Q: What does HSE06 give for Sc on Hf's site next to a vacancy of O in monoclinic HfO2 (P21/c) (on the O site with 4 Hf neighbours at a mean 2.20 Å, net spin 1 μB at charge 0 and 0 μB at charge -1, in a metastable form at charge 0) (remark: such values missed their lab check)?
A: The E_rel (q = 0, from the q = -1 geometry) is 0.99 eV, the dimensionless Huang–Rhys coupling constant S for the defect relaxing in charge state 0 from its charge -1 geometry is 29, the effective phonon frequency ħΩ for charge state 0 in the 0/-1 configuration coordinate diagram is 27 meV, the E_rel (q = -1, from the q = 0 geometry) is 0.98 eV, the dimensionless Huang–Rhys coupling constant S for the defect relaxing in charge state -1 from its charge 0 geometry is 28 and the effective phonon frequency ħΩ for charge state -1 in the 0/-1 configuration coordinate diagram is 28 meV.

Task: estimate the r²SCAN+rVV10 result for a surface Al atom (bonded to 5 O, and to O of the adsorbate; 2.0 Å below the adsorbate-free surface's top heavy atom) beside intact adsorbed Ti(OiPr)4 on Al2O3 (amorphous, 7.2 surface OH per nm²) (adsorbate coverage of 0.45 per nm²) (remark: one small patch, and a learned potential made the glass; the surface is metastable, as it has a lower form; a bond of the surface opens).
Answer: shortest Al–O bond length 1.86 angstrom, maximum Al–O bond length 2.04 angstrom and length of the Al-O bond to the adsorbed species 1.89 angstrom

Q: What does HSE06 ΔSCF on r²SCAN+rVV10 geometries give for a C atom (in C5H5MgO3; bonded to H and 2 C; C-C 1.34 to 1.47 Å) of the adsorbed product of the step O-Mg(C5H5)* + O3 → O-Mg(C5H5O3)* (earlier: MgCp2 binds at O-H and loses Cp as CpH) on silanol-terminated SiO2 (α-cristobalite, (101) face) with 4.9 single ≡Si–OH sites per nm² (adsorbate coverage of 0.61 per nm²) (remark: not checked against measurements; the product may have lower forms)?
A: The C 1s XPS chemical shift vs. C bonded to H, 2 C and Mg in gaseous Cp2Mg is -0.47 eV.

Q: What does HSE06 on r²SCAN geometries give for an In atom (bonded to 6 O; 3.96 Å from the defect) at interstitial H (charge +1; as a hydroxyl; nearest metals In at 2.6 Å, In at 2.7 Å, In at 2.8 Å, In at 2.9 Å and In at 2.9 Å) in amorphous In2O3 (remark: such values missed their lab check, which had only other elements; a learned potential made the glass)?
A: The QCC C_Q for In-115 is 224 MHz.

Q: What does HSE06 ΔSCF on r²SCAN geometries give for Hf substituting for Al complexed with Ge substituting for Al (HfAl–GeAl) in 2H-AlN (charge 0, atom: Ge with 3 N at 1.97 to 1.98 Å, part of the defect) (remark: such values missed their lab check)?
A: The Ge 2p core-level binding energy shift relative to substitutional Ge on the Al site in charge state +1 is -1.77 eV.

Q: What does r²SCAN on HSE06 geometries give for substitutional Rh (RhC) in cubic diamond (C) (charge 0, spin 1/2, about C3v symmetry, nucleus: C with 4 C at 1.52 to 1.55 Å, 2.26 Å from the atom with the most spin, mean of 3 alike) (remark: in a test radical the isotropic part was over 25% off the all-electron value)?
A: The ¹³C isotropic hyperfine parameter a_iso is 42.1 MHz and the ¹³C anisotropic hyperfine parameter b (A∥ = a + 2b) is 3.19 MHz.

Task: estimate the LAK on r²SCAN geometries result for an H atom (of a hydroxyl; nearest O at 0.983 and 1.71 Å; its O has Ga at 1.93 Å (which has 5 O), Zn at 2.02 Å (5 O), Zn at 2.14 Å (4 O)) at interstitial H (charge +1; as a hydroxyl; nearest metals Zn at 2.3 Å, Ga at 2.6 Å, Ga at 2.6 Å, Zn at 2.6 Å and Zn at 2.7 Å) in amorphous Ga-Zn-O with Ga:Zn = 1:1 (remark: such values missed their lab check, which had only other elements; a learned potential made the glass).
Answer: ²H C_Q 0.225 MHz and quadrupole asymmetry parameter η 0.06

Q: What does PBEsol ΔSCF on r²SCAN+rVV10 geometries give for a Ti atom (in Cl2Ti; bonded to 2 Cl, and to 4 O of the surface) of the adsorbed product of the step TiCl3* → TiCl2* + Cl* (earlier: TiCl4 dissociates at its bond to Cl) on clean wurtzite ZnO(10-10) (adsorbate coverage of 0.75 per nm²) (remark: not checked against measurements; the product may have lower forms; less sure, as electrons probably drifted into a level that the hole pulls down; less sure for a transition metal in a compound)?
A: The Ti 2p3/2 core-level shift with respect to Ti bound to 4 Cl atoms in gaseous TiCl4 is -2.32 eV.

Q: What does HSE06 give for Sn substituting for Ge (SnGe) in α-quartz GeO2 (P3121) (remark: the carriers may be the host's own; a charge may not be stable)?
A: The highest stable charge state is 2 e.

Q: What does TASK on r²SCAN geometries give for wz-CdSe (P6_3mc) with 1.39% Br substitution on the Se sublattice, 2.4×10²⁰ cm⁻³ (periodic doping, neutral charge state, lattice vectors held at pristine r2SCAN+rVV10 values, SOC off) (remark: not checked against measurements)?
A: The VBM energy of the doped crystal relative to the pristine VBM, after alignment at the host cores is -0.021 eV, the unfolded spectral weight of the valence band maximum is 98 %, the Br contribution to the valence band maximum is 0.1 %, the EC(doped) − EC(undoped) with the host cores aligned is -0.038 eV, the remaining spectral weight at the bottom of the conduction band is 100 % and the projection of the CBM state onto Br is 0.4 %.

Task: estimate the r²SCAN-D4//ωB97X-D3(BJ) result for the gas-phase ion-pair formation e⁻ + SbH2(OSiMe3) → SbH(OSiMe3)⁺ + H⁻ + e⁻ (remark: not checked against measurements).
Answer: reaction threshold energy from thermochemistry at 0 K 9.50 eV

Task: estimate the rev-vdW-DF2 result for SiHCl3* dissociation to SiCl3* + H* on the (10-12) face of Si-terminated TaSi2 carrying 7.9 CH3 per nm² (surface cell area 1.53 nm²) (remark: this method missed its lab check on clean surfaces' barriers; the layer has a lower arrangement that the search missed; the surface itself rearranges; the barrier may be too low, as DFT didn't follow the whole path).
Answer: transition-state energy relative to the gas-phase reactant 0.70 eV

Q: What does PBEsol on r²SCAN geometries give for an extra K atom in amorphous W4N (relaxed from the largest voids, mean over sites) (remark: the same calculation in r2SCAN missed its lab check; a learned potential made the glass; single hops understate the barrier to diffusion)?
A: The lowest barrier for a single hop is 3.34 eV and the saddle-point energy of the lowest-barrier hop relative to bulk K is 7.63 eV.

Task: estimate the r²SCAN result for Si substituting for Y complexed with N substituting for O (SiY–NO) in cubic Y2O3 (charge +2, C1 symmetry, atom: the defect's N, with 1 O, 1 Si and 2 Y as neighbours).
Answer: largest eigenvalue of the on-site force-constant matrix (all other atoms held fixed) 29.3 eV/Å², self-force constant along the middle principal axis with the rest of the lattice frozen 12.1 eV/Å² and on-site force constant along the softest direction (all other atoms fixed) 4.80 eV/Å²

Task: estimate the rev-vdW-DF2 result for an adlayer of ZrCp on Al-terminated D023-ZrAl3(110) (surface cell area 2.45 nm²) (remark: not checked against measurements; a forced packing, past saturation).
Answer: ΔEf per adsorbate at 4.9 nm^-2 vs. Zr(s), CH4(g), H2(g), mean 4.57 eV

Task: estimate the ωB97M-V//ωB97X-D3(BJ) result for the post-reaction adduct of the gas-phase exchange reaction ScBr3 + Al(N(CH3)2)3 → Sc(N(CH3)2)Br2 + Al(N(CH3)2)2Br (singlet state) (remark: not checked against measurements).
Answer: ΔH(298 K) relative to separated reactants -256.1 kJ mol⁻¹

Task: estimate the harmonic transition-state theory on optB88-vdW//rev-vdW-DF2 result for H transfer to the surface (NH3* → NH2* + H*) on the Si-terminated NbSi2(10-12) slab with a preadsorbed N layer of 5.9 atoms nm⁻² (surface cell area 1.53 nm²) (remark: the same calculation in rev-vdW-DF2 missed its lab check on clean surfaces' barriers; the layer has a lower arrangement that the search missed; the surface itself rearranges; counts from the reactant's rearranged layer; the top may be too high, as its layer is in a higher form than the reactant's; any barrier to entering the layer is left out).
Answer: log₁₀ of the reaction probability per gas-surface collision at 300 °C, without blocking by the layer -3.6

Q: What does r²SCAN on HSE06 geometries give for Ni in an interstitial position complexed with substitutional S (Ni_{i}–S_{Si}) in diamond cubic Si (Fd-3m) (charge +1, spin 1/2, about C1 symmetry, nucleus: Si with 4 Si at 2.35 to 2.36 Å, 4.64 Å from the atom with the most spin)?
A: The integrated spin magnetization in the atom's Voronoi volume is 0.027 electrons.

Task: estimate the HSE06 result for a regular O atom (as a self-trapping site) near the interface of amorphous Al2O3 on amorphous InGaZn4O7 (3.0 Å into the amorphous Al2O3 from interface 1, at a site bonded to 2 Al) (remark: one site in one model).
Answer: total spin magnetization in charge state +1 1 Bohr magnetons and maximum on-site spin moment from Hirshfeld partitioning, on O, charge state +1 0.63 Bohr magnetons

Q: What does HISS give for interstitial O near the interface of SiO2 on 4H-SiC(11-20) (1.7 Å into the 4H-SiC from interface 2, bonded to 3 Si at charge +2, bonded to 1 C + 1 Si at charge -2) (remark: one site in one model; includes a wider rearrangement of the stack; the same calculation in HSE06 missed its lab check)?
A: The trap energy ET − EV for the 0/-2 transition, with EV of 4H-SiC is 3.48 eV.

Q: What does RPBE//rev-vdW-DF2 give for the elementary step N2O(ads) → NO(ads) + N(ads) on Mo(110) at a toluene precoverage of 1.1 nm⁻² (surface cell area 1.75 nm²)?
A: The reverse activation barrier from the separately adsorbed products is 2.31 eV and the transition-state energy relative to the gas-phase reactant is -1.51 eV.

Q: What does RPBE on rescaled r²SCAN geometries give for C trapped at a vacancy of Ru in RuTi (Pm-3m) (C next to 1 Ru and 4 Ti, including the vacancy's formation, C taken from CH4 with release of H2, removed Ru referred to the pure element) (remark: not checked against measurements)?
A: The E_sol (no ZPE) is 4.34 eV and the ZPE-corrected solution energy (ZPE from r2SCAN) is 3.80 eV.

Q: What does RPBE//rev-vdW-DF2 give for the reaction consuming 5 MoOCl4(g) and 8 SiH4(g) and releasing 5 SiCl4(g), 11 H2(g) and 5 H2O(g) per Mo5Si3(s) formed (remark: this method missed its lab check, putting depositions too far uphill)?
A: The electronic reaction energy ΔEr is -13.43 eV, the ΔG_rxn (200 °C, each gas at 1 bar) is -16.82 eV, the ΔG_rxn (300 °C, each gas at 1 bar) is -17.61 eV and the ΔG_rxn (400 °C, each gas at 1 bar) is -18.42 eV.

Q: What does HSE06 give for Ta in an interstitial position (Ta_{i}) in 4H-SiC (P63mc) (4H polytype, charge +2, spin 1/2, about Cs symmetry, nucleus: Si with 3 C at 1.76 to 1.92 Å and 1 Ta at 2.26 Å, 2.26 Å from the atom with the most spin)?
A: The integrated spin magnetization in the atom's Voronoi volume is -0.012 electrons, the PAW-sphere s spin population of the atom is -0.001 electrons, the net p-electron spin within the atom's projector augmented-wave sphere is -0.009 electrons and the d-orbital spin population in the atom's PAW sphere is 0.001 electrons.